* bare TiN(100), etch step *NH2 + *NH → *N + NH3(g) (NH3 forming from NH2 and a neighbouring NH; once the site has reacted with 3 HBr), 1.16 nm² cell: rev-vdW-DF2//r²SCAN+rVV10 (remark: not checked against measurements; its electronic state is in doubt; the reference surface relaxed to a lower form) energy change on desorption of the gaseous product 1.10 eV
* anatase TiO2 (I41/amd), Mg on Ti's site, net spin 2 μB at charge +2 and 1 μB at charge +1: DD-r²SCAN (remark: the same atoms are lower as another defect; the host also self-traps holes; such values missed their lab check) vertical excitation energy from the VBM to the defect level, initial charge state +2 2.25 eV
* ordered inverse spinel Zn2SnO4 (P4_122, No. 91), Cu dopant on a Sn site: HSE06 (remark: this charge state isn't settled) nearest-neighbour Cu–O distance, charge state -2 1.96 Å, copper displacement from the lattice site in the -2 charge state 0.04 Å
* an N dangling bond (backed by two Si) near the interface of Si3N4 on Si(001), 1.6 Å into the amorphous Si3N4 from interface 1, total charge +1, reaction: N-H → bare N + H in a nearby bond: r²SCAN + harmonic transition-state theory (remark: one path at one site in one model; the bonds that change differ from those named; a carrier stays in the bands, so the reacting atoms have another charge; only H's modes are counted; no tunnelling; not checked against measurements) factor by which the forward reaction is faster with hydrogen than with deuterium at 125 °C 5.8, factor by which the forward reaction is faster with hydrogen than with deuterium at 400 °C 2.9
* a-SiO2 with OH coverage of 4.1 nm⁻², Br atom (in Br2Ti; bonded to Ti; one of 2 alike) of the adsorbed product of the step O-H* + O-TiBr3* → (O)2TiBr2* + HBr (earlier: TiBr4 binds at O-H and loses Br as HBr), coverage 0.69 per nm²: r²SCAN ΔSCF on r²SCAN+rVV10 geometries (remark: not checked against measurements; one small patch, and a learned potential made the glass; the surface is metastable, as it has a lower form; the product may have lower forms) Br 3d5/2 core-electron binding energy shift (ΔCEBE) relative to Br bound to Ti in an isolated TiBr4 molecule -0.86 eV, initial-state term of ΔEB(Br 3d5/2) relative to Br attached to Ti in TiBr4 gas -0.45 eV, electronic relaxation part of the bromine 3d5/2 XPS shift, referenced to Br attached to Ti in TiBr4 vapour -0.41 eV
* a-InGaZnO (In:Ga:Zn = 2:3:1), H atom (neighbours Zn at 1.73 Å (which has 4 O), In at 1.84 Å (5 O); nearest O at 2.42 and 2.50 Å) at an O vacancy with one H 2.3 Å away (charge 0; as H on metal; the missing O was bonded to 2 In and 1 Ga; the metals nearest to the vacant site are Ga at 1.6 Å, In at 1.9 Å, In at 3.3 Å, In at 3.4 Å and Ga at 3.6 Å): LAK on r²SCAN geometries (remark: not checked against measurements; a learned potential made the glass; this form is never the stable one in HSE06) isotropic part of the ¹H hyperfine tensor 38.2 MHz, smallest-magnitude principal value of the ¹H hyperfine tensor 35.4 MHz, ¹H hyperfine coupling tensor principal component (intermediate in magnitude) 36.4 MHz, strongest principal hyperfine coupling to the hydrogen-1 nucleus 43.0 MHz
* reaction Ru(cod)(CO)3* + O* → Ru(cyclo[CCH2CH2CHCHCH2CH2CH])(CO)3* + OH* on Ru(0001) precovered with 7.5 O per nm², 1.59 nm² cell, cod: 1,5-cyclooctadiene: r²SCAN+rVV10//rev-vdW-DF2 (remark: the same calculation in rev-vdW-DF2 missed its lab check on clean surfaces' barriers; the clean surface's cell may differ in width; the clean surface's value is doubtful) difference in gas-referenced transition-state energy between the covered and clean surfaces (covered − clean) 1.83 eV
* Ru(CH3NC(CH3)NCH2)(Me-amd)(CO)2 adsorbed on Al/Ru-terminated RuAl(110), Me-amd: N,N'-dimethylacetamidinate: rev-vdW-DF2 d_min(O–Ru), adsorbate O to surface Ru 2.23 Å, intra-adsorbate C–H bond length 1.17 Å, longest C-N bond length in the adsorbate 1.49 Å, C-C bond length of the adsorbed species 1.51 Å, longest Ru-N bond length in the adsorbate 2.23 Å, longest Ru-C bond length in the adsorbate 2.06 Å